Calculated properties

Crystal & Case & Theory & Remark & ΔE_rxn (species adsorbed separately) [eV] \\
\hline
reaction Mo(PhEt)2* + O* → Mo(PhEt)* + cyclo[C(CH2CH3)(O)CHCHCHCHCH]* on Mo(110) & PhEt: ethylbenzene & rev-vdW-DF2 & this method puts whole depositions too far uphill & -1.53 \\